Calculated properties

Within r2SCAN+rVV10, AcBa2CeSe4 (P2/m, #10) is found to have a Drude plasma energy ħΩ_p of 2.96 eV, a root-mean-square Fermi velocity of 4.29 ×10⁵ m/s, a resistivity–mean free path product (ρλ) of 26.2 ×10⁻¹⁶ Ω m², a ħω_p,min of 2.80 eV, a largest intraband plasma frequency of 3.11 eV and a ρλ product along the best axis of 24.6 ×10⁻¹⁶ Ω m².